Calculated properties

## zinc-blende SiGe (F-43m), W on Si's site, an ordered alloy, charge 0, spin 1, about Td symmetry, nucleus: W with 4 Ge at 2.48 to 2.49 Å, part of the defect and with the most spin
DD-PBE0 on HSE06 geometries results
remark: transition-metal guests' couplings missed their lab check; much of the isotropic part may be the PAW potential's error; the PAW potential made test molecules' isotropic parts too large; the orbital term is left out, and may be large; the isotropic part lacks core polarization
isotropic ¹⁸³W hyperfine coupling a: -47.4 MHz

## monoclinic ZrO₂ (#14), point defect W_Zr, charge -1, spin 3/2, about C1 symmetry, nucleus: W with 6 O at 2.03 to 2.23 Å, part of the defect and with the most spin
HSE06 hybrid DFT results
remark: transition-metal guests' couplings missed their lab check; much of the isotropic part may be the PAW potential's error; the PAW potential made test molecules' isotropic parts too large; the orbital term is left out, and may be large; the isotropic part lacks core polarization; in a test radical the isotropic part was over 25% off the all-electron value
isotropic ¹⁸³W hyperfine coupling a: -166 MHz

## rutile TiO2 (P42/mnm), W on Ti's site, charge 0, spin 1, about Cs symmetry, nucleus: W with 6 O at 1.87 to 1.99 Å, part of the defect, 3.61 Å from the atom with the most spin
DD-PBE0 on HSE06 geometries results
remark: transition-metal guests' couplings missed their lab check; much of the isotropic part may be the PAW potential's error; the PAW potential made test molecules' isotropic parts too large; the orbital term is left out, and may be large; the isotropic part lacks core polarization
isotropic ¹⁸³W hyperfine coupling a: -40.0 MHz

## ordered Hf₀.₅Zr₀.₅O₂ (#7), Sc_Hf–W_Hf, polar orthorhombic phase, Hf and Zr in alternate (001) planes, charge 0, spin 1/2, about C1 symmetry, nucleus: W with 7 O at 1.94 to 2.23 Å, part of the defect and with the most spin
HSE06 hybrid DFT results
remark: transition-metal guests' couplings missed their lab check; much of the isotropic part may be the PAW potential's error; the PAW potential made test molecules' isotropic parts too large; the orbital term is left out, and may be large; the isotropic part lacks core polarization; in a test radical the isotropic part was over 25% off the all-electron value
isotropic ¹⁸³W hyperfine coupling a: -177 MHz